DFT results

According to r²SCAN, a free-standing 1.85 nm thick (100) film of Ag (Fm-3m) (9 atomic layers) has a N(E$_{F}$) of 0.258 states/(eV atom). At the HISS level, the hydrogen–nitrogen complex (H$_\text{i}$–N$_\text{O}$) in monoclinic HfO$_{2}$ (P2$_{1}$/c) (4-fold Hf-coordinated O site, mean distance 2.20 Å, total magnetic moment 1 μB for q = -1 and 0 μB for q = -2, metastable configuration for q = -1) (remark: one charge is never the lowest (negative U); the pair isn't bound at some charges; one vibration describes it poorly; such barriers missed their lab check, and real ones can be far lower) shows a classical barrier for electron capture at charge state -1 (configuration-coordinate diagram) of 0.18 eV and a Marcus barrier for electron capture in charge state -1 of 0.16 eV.